{"compound": "Y3CBiN", "space_group": "P-3m1, #164", "method": "r²SCAN", "average Y Bader charge [e]": 1.75, "average C Bader charge [e]": -2.22, "average Bi Bader charge [e]": -0.99, "average N Bader charge [e]": -2.04}
{"compound": "Ca4Cu2Zn3", "space_group": "C2/m", "method": "r²SCAN", "average Ca Bader charge [e]": 1.23, "average Cu Bader charge [e]": -1.04, "average Zn Bader charge [e]": -0.95}
{"compound": "AgInSiSe4", "space_group": "I-4, #82", "method": "r2SCAN+rVV10", "average Ag Bader charge [e]": 0.33, "average In Bader charge [e]": 1.14, "average Si Bader charge [e]": 2.20, "average Se Bader charge [e]": -0.92}
{"compound": "C26H30Cu2N4O10", "space_group": "P-1, #2", "method": "r2SCAN+rVV10", "average N Bader charge [e]": -1.32, "average H Bader charge [e]": 0.08, "average Cu Bader charge [e]": 1.19, "average C Bader charge [e]": 0.49, "average O Bader charge [e]": -1.22}
{"compound": "YMg2Ni", "space_group": "Cmcm, #63", "method": "r²SCAN", "average Y Bader charge [e]": 1.36, "average Mg Bader charge [e]": 1.02, "average Ni Bader charge [e]": -3.32}
{"compound": "SrCaCuGe2Si", "space_group": "Fmmm", "method": "r²SCAN", "average Sr Bader charge [e]": 1.37, "average Ca Bader charge [e]": 1.43, "average Cu Bader charge [e]": -0.47, "average Ge Bader charge [e]": -0.89, "average Si Bader charge [e]": -0.54}
{"compound": "MnPt9Al2", "space_group": "P4/mmm, #123", "method": "r²SCAN", "average Mn Bader charge [e]": 1.12, "average Pt Bader charge [e]": -0.61, "average Al Bader charge [e]": 2.18}
{"compound": "Sc2Ni", "space_group": "P-62m, #189", "method": "r²SCAN", "average Sc Bader charge [e]": 1.31, "average Ni Bader charge [e]": -2.62}
{"compound": "Sr2Rh3ZnSb4", "space_group": "P-4m2, #115", "method": "r²SCAN", "average Sr Bader charge [e]": 1.41, "average Rh Bader charge [e]": -0.83, "average Zn Bader charge [e]": 0.21, "average Sb Bader charge [e]": -0.14}
{"compound": "SrMg2Pd3", "space_group": "P6/mmm, #191", "method": "r²SCAN", "average Sr Bader charge [e]": 1.37, "average Mg Bader charge [e]": 1.48, "average Pd Bader charge [e]": -1.45}
{"compound": "ScNiRuGa", "space_group": "F-43m, #216", "method": "r²SCAN", "average Sc Bader charge [e]": 1.50, "average Ni Bader charge [e]": -0.56, "average Ru Bader charge [e]": -1.05, "average Ga Bader charge [e]": 0.12}
{"compound": "V3BrCl7", "space_group": "Cm", "method": "r2SCAN+U+rVV10", "average V Bader charge [e]": 1.64, "average Br Bader charge [e]": -0.56, "average Cl Bader charge [e]": -0.62}